The (0001) surface of Sb2TeSe2 (space group R-3m) (ending in Se over Sb) was studied in r2SCAN+rVV10, where its outer atoms move out from slab middle (Se) equals -0.01 Å.